Computed values

With B3LYP-D4/C-PCM, we obtain for the second transition state in the aqueous cleavage of the Ga-O bond of Ga(OH)2(H2O)-OSn(OH)3 (a cluster model of an oxide of In, Ga, Zn or Sn, such as IGZO or ITO) by HF2⁻ (3 further explicit waters, etchant at 1 mol/L, a path on which the metal first binds the new group; at this point: Ga-F forms and H transfer) a length of the Ga–O bond to the leaving group of 1.893 angstrom, a magnitude of the unstable-mode frequency of 74 cm⁻¹, an interatomic distance r(Ga-F) for the developing bond of 2.702 angstrom and an attack angle relative to the bond to the leaving group of 79 degrees.